Crystal; Symmetry; Theory; Result
CsUI6; #148; r2SCAN+U; "basal-plane hole effective mass 7.0 mₑ; c-axis hole effective mass 7.0 mₑ"
BaPdAg; #187; r2SCAN; DOS(EF) 0.34 per eV per atom